Simulation summary

Calculations on the etch step (*Si)2(*SiH)SiH + H(g) → (*Si)2SiH2 + *SiH (H• breaking the Si-Si dimer bond; doped with P; P in place of a subsurface Si, two bonds from the site) on H/Si(100)-(2×1) with H-Si-Si-H dimers (supercell cross-section 1.18 nm²) with RPBE//r2SCAN+rVV10 (remark: not checked against measurements; a state is metallic, and so sensitive to the k-mesh; the radical is already chemically bound) yield a ΔE_ads prior to reaction (< 0 when bound) of -1.29 eV. Calculations on an Pt atom inserted into amorphous W36Si14N50 (optimized from starting points in the largest free-volume pockets, avg. over sites) with PBEsol on r2SCAN geometries (remark: the same calculation in r2SCAN missed its lab check; a learned potential made the glass; the glass settled further at some sites; single hops understate the barrier to diffusion) yield an E_m of the easiest single hop of 1.20 eV and a solution energy at the transition state of the lowest-barrier hop (bulk Pt reference) of 1.63 eV. With DFT (r2SCAN), we obtain for an In atom (with a share of the trapped electrons; neighbours O at 2.13 and 2.17 Å; nearest metal Ga at 2.98 Å; 1.79 Å from the defect) at an O vacancy (charge 0; the missing O was bonded to 2 In and 2 Ga; nearest metals In at 1.8 Å, Ga at 2.1 Å, Ga at 2.1 Å, In at 2.6 Å and Ga at 3.3 Å) in amorphous In-Ga-O with In:Ga = 1:2 (remark: not checked against measurements; a learned potential made the glass; with the core hole its sign may differ) an initial-state In 1s core-level binding energy shift relative to the In average in the defect-free film of 0.21 eV and a defect-induced initial-state shift in the In 1s binding energy of the same atom of -0.24 eV. With r2SCAN+rVV10, we obtain for the Rh(111) surface carrying 5.4 adsorbed nitrogen atoms per nm², with no termination before adsorption (0.75 nm^2 surface supercell) (remark: r2SCAN+rVV10's magnetism here may be an artefact; this method missed its lab check on level shifts) a work function Φ of 5.80 eV and a work function change upon surface modification of 0.56 eV. With DFT (r2SCAN), we obtain for an O vacancy near the interface of SiO2 on Ge(001) (0.5 Å into the amorphous SiO2 from interface 1, total charge 0, reaction: Si-Ge + H2O → Si-OH + H-Ge) (remark: one path at one site in one model; may include a change elsewhere in the stack; more than one step, with one saddle converged; not checked against measurements) a saddle-point energy relative to the neutral site and H2O at infinite separation of 0.62 eV. Calculations on the etch step (*Si)SiCl3 + H(g) → *Si• + SiHCl3(g) (H• breaking the last Si-Si back bond; once the site has reacted with 2 Cl2) on Si0.5Ge0.5(100)-(2×1) slab with every dimer atom bonded to a single Cl (one Si at the site starts with bonds of 2.05, 2.06 and 2.06 Å to Cl and 2.46 Å to another Si, simulation cell of 1.22 nm²) with rev-vdW-DF2//r2SCAN+rVV10 (remark: not checked against measurements; includes the strain of a crowded layer; one random arrangement of the alloy) yield a ΔE_ads before reaction (negative if bound) of -0.06 eV, a ΔE_rxn (separated reactants → separated products) of -3.22 eV, a reaction energy with products still adsorbed, relative to the separated reactants of -3.51 eV and a product desorption energy of 0.29 eV. With DD-RSH-CAM, we obtain for interstitial Li (Li_i) in alpha-arsenic triselenide a nearest-neighbour Li–Se distance, charge state +1 of 2.64 Å. With ωB97M-V/SMD//B3LYP-D4 with 12 explicit outer waters, we obtain for the reaction of [In(C4H4O6)(H2O)4]⁺ with H2O in water to give [In(C4H4O6)(OH)(H2O)4] and H⁺ (ligand, in any protonation state: L-tartrate) (remark: this method missed its lab check; the method's mean absolute error on like measurements is 1.6 log units) an acid dissociation exponent at 25 °C of 1.4 and a Δ_rG⦵(25 °C) of 8.0 kJ mol⁻¹. With transition-state theory on HSE06//r2SCAN+rVV10 with r2SCAN+rVV10's prefactor, we obtain for a single Sb atom adsorbed on monolayer 1T-SnS2 (remark: the same calculation in r2SCAN+rVV10 missed its lab check on barriers; the program warned about an electronic state) a per-path rate constant for hopping in the lowest-barrier direction at 25 °C of 4.3e+10 s⁻¹, a per-path rate constant for hopping in the lowest-barrier direction at 100 °C of 1.3e+11 s⁻¹ and a per-path rate constant for hopping in the lowest-barrier direction at 250 °C of 4.3e+11 s⁻¹. Calculations on Rh on Ti's site in tetragonal SrTiO3 in I4/mcm (net spin 3 μB at charge +2 and 2 μB at charge +1) with DFT (r2SCAN) (remark: depends on the cell's size; may include a distortion of the host itself; such energies were too low in their lab check) yield a vertical photoluminescence energy for electron capture at charge +2 of 1.33 eV and an optical ionization energy (vertical) for hole detrapping from charge +2 of 0.97 eV. With DFT (r2SCAN), we obtain for a near-interface V_O–H defect in the m-HfO2(001)/a-SiO2 stack (0.5 Å from interface 2 in m-HfO2) (remark: one site in one model; a metastable level in HSE06; the passivant doesn't stay bonded at the defect; includes a wider rearrangement of the stack; its depth differs with its charge; the same calculation in HSE06 missed its lab check) a Fermi level above the monoclinic HfO2 VBM at which charge states +3 and +2 have equal formation energy of 2.42 eV and a Fermi level above the monoclinic HfO2 VBM at which charge states +2 and +1 have equal formation energy of 1.16 eV. With PBEsol on r2SCAN+rVV10 geometries, we obtain for a shorted metal-ferroelectric-metal structure of Pca2_1 HfO2(001) with N-terminated VN(111) as top and bottom electrodes (8 cation layers, rock-salt VN strained to match the film, abrupt interfaces, single domain, polarization referenced to cubic fluorite) (remark: the same calculation in HSE06 missed its lab check; an electrode reconstructed) a hole barrier Φ_h at the interface with positive bound polarization charge of 0.48 eV.